Computed values

## P1 S1 Y1 Zn1 in R$\bar{3}$m, no. 166
HSE06+D3 results
calculated band gap E$_{g}$: 1.83 eV

## ScNb3C2P2 in P3m1, -0.5% uniaxial strain along [1-100]
HSE06 results
density of states N(E) averaged over approximately E$_{F}$ ± 0.2 eV: 0.193 states/eV per atom
E(ε) − E(0): 0.278 meV per atom
tension-positive uniaxial stress: -1.381 GPa

## Au1 Rh1 S2 in P6$_{3}$/mmc, no. 194
N12 results
CBM effective mass: 0.37 mₑ

## CuBS2 in I-42d, +0.8% biaxial strain in the (100) plane
PBEsol results
hole effective mass (harmonic mean over directions): 0.606 mₑ
E(ε) − E(0): 0.914 meV per atom
half-trace of the in-plane stress tensor (compression negative): 1.431 GPa